Calculated properties

* c-Si (Fd-3m) at a substitutional Mn doping level of 7.7×10²⁰ cm⁻³ (atomic fraction 1.56%), periodic array of neutral dopants, at the undoped r2SCAN lattice, site symmetry -43m, no spin-orbit coupling: HSE06 on r2SCAN geometries (remark: not checked against measurements; the valence band edge is ill-defined) centre energy of the second-lowest minority-spin Mn d band in the conduction band relative to Ev 2.42 eV, lower edge of the second-lowest minority-spin Mn d band in the conduction band relative to the VBM 2.36 eV, top of the second-lowest minority-spin Mn d level in the conduction band above the valence band edge 2.47 eV, fractional occupancy of the second-lowest Mn d-derived level in the conduction band, minority spin 0.0 %, Mn projection of the second-lowest Mn d level in the minority-spin conduction band 41 %